Calculated properties

We ran DFT (r2SCAN) on an O atom (bonded to 2 In and 1 Ga; 3.79 Å from the defect) at interstitial H (charge -1; as H on metal; nearest metals In at 1.8 Å, In at 2.0 Å, Ga at 2.8 Å, In at 3.0 Å and In at 3.6 Å) in amorphous In-Ga oxide (In:Ga = 1:2) (remark: not checked against measurements; a learned potential made the glass; usually not the lowest form at this charge; includes a lasting rearrangement of the glass; without the cell's charged background, about 0.2 eV higher per unit of positive charge; with the core hole its sign may differ) and found that its initial-state O 1s binding-energy shift (relative to its element's mean in the defect-free film) is 0.15 eV and its initial-state O 1s binding-energy shift (relative to the same atom without the defect) is -0.07 eV.
When a Ga atom (bonded to 4 O at 1.78 to 1.96 Å) in amorphous InGaZnO4 of low density (4.75 g/cm³) (defect-free, quenched sample 6) is calculated with HSE06 on r2SCAN geometries (remark: such values missed their lab check; a learned potential made the glass), the quadrupole coupling C_Q of ⁷¹Ga is -29.2 MHz.
When Hf6NiSb2 (P-62m) (r²SCAN geometry) is calculated with HSE06 + Boltzmann transport with a constant relaxation time (remark: the same calculation in r2SCAN missed its lab check on Hall coefficients for a constant mean free path; so anisotropic that a polycrystal's value can lie far from the mean), the ordinary weak-field Hall coefficient at 295 K (negative if electron-like) (field along a) is -1.89 ×10⁻¹⁰ m³/C, the ordinary weak-field Hall coefficient at 295 K (negative if electron-like) (field along c) is 45.1 ×10⁻¹⁰ m³/C and the ordinary weak-field Hall coefficient at 295 K (negative if electron-like) (averaged over directions) is 13.8 ×10⁻¹⁰ m³/C.
When the gas-phase reaction BCl(OH)2 → BCl(OH) + OH is calculated with CCSD(T)//PBE0-D3(BJ) (remark: not checked against measurements), the bond dissociation enthalpy at 298 K is 611.9 kJ/mol.
We ran a collision-limit estimate on r2SCAN-D4//PBE0-D3(BJ) on the gas-phase reaction MoMeF5 → MoF5 + Me (remark: not checked against measurements) and found that its log10 of an upper bound on the high-pressure rate constant in s⁻¹ (200 °C) is 5.4, its log10 of an upper bound on the high-pressure rate constant in s⁻¹ (300 °C) is 7.8 and its log10 of an upper bound on the high-pressure rate constant in s⁻¹ (400 °C) is 9.4.
We ran DFT (r2SCAN) on monoclinic ZrO2, space group P21/c, with Ge substituted on 6.25% of the cation sublattice (εxx = εyy = 0% referred to the polar phase's (001) plane, this phase's own lowest-energy orientation, one SQS realization, Zr30Ge2O64) (remark: not checked against measurements) and found that its mean static permittivity (at fixed strain) is 20.6, its static permittivity normal to the film (at fixed strain, with its long axis along the film's normal and its twofold axis in the film's plane) is 17.5, its mean optical permittivity is 4.85, its lowest principal static permittivity (at fixed strain) is 17.4, its middle principal static permittivity (at fixed strain) is 22.0 and its highest principal static permittivity (at fixed strain) is 22.5.
We ran DFT (LDA) on the polar Pca2₁ phase of HfO2 with 12.5 cat.% La and compensating vacancies on 3.12% of O sites (mechanically free, single Hf28La4O62 SQS, monodomain, long axis as 1, polarization as 3, sign of P taken from the fluorite reference) (remark: not checked against measurements; the polar phase is strongly distorted) and found that its elastic constant C44 is 75 GPa, its elastic constant C55 is 67 GPa and its elastic constant C66 is 90 GPa.
We ran B3LYP-D4/C-PCM with no outer waters on [Sr(NH3)(OH)(H2O)5]⁺(aq) (pentagonal-bipyramidal environment, total spin 0) and found that its highest harmonic wavenumber is 3852 cm-1.
We ran rev-vdW-DF2//r2SCAN+rVV10 on MoCl5 adsorbed on a full inhibitor layer of trimethoxy(propyl)silane (bound by Si(nPr)(OMe)3 → SiC6H15O3* + ½ H2; 1.8 per nm²), less one molecule per cell, on bare Pt(111) (1.67 nm² cell) (remark: not checked against measurements; its electronic state is in doubt) and found that its molecular adsorption energy (negative if bound) is -3.00 eV.
We ran r2SCAN+rVV10 on hexafluorobutadiene adsorbed on Si(100)-(2×1), with one Cl on each dimer atom (adsorbed without dissociation, 0.85/nm²) and found that its shortest nonbonded distance from adsorbate C to surface Cl is 3.33 Å.
We ran binary-encounter-Bethe (BEB) theory on Hartree-Fock orbitals with an ωB97M-V threshold on gaseous In(NMe3) (name: (trimethylamine)indium) (remark: not checked against measurements) and found that its total electron-impact ionization cross section at 8 eV is 2.18 Å², its total electron-impact ionization cross section at 10 eV is 3.33 Å², its total electron-impact ionization cross section at 12 eV is 4.34 Å², its total electron-impact ionization cross section at 15 eV is 5.71 Å², its total electron-impact ionization cross section at 20 eV is 8.39 Å² and its total electron-impact ionization cross section at 30 eV is 12.2 Å².
We ran ωB97M-V//ωB97X-D3(BJ) on MoO2I2 + HCl → MoO(OH)ClI2 (addition, gas phase) (remark: not checked against measurements; part of the path wasn't followed, so the barrier may be higher) and found that its activation enthalpy at 298 K (from separated reactants, singlet path) is 59.7 kJ/mol.